DFT results

NaPbMnO$_{4}$ in Imma
functional: DFT-HSE06
calculated E$_{gap}$: 1.83 eV

GaBrF in P$\bar{1}$
functional: DFT-HSE06
calculated E$_{gap}$: 4.37 eV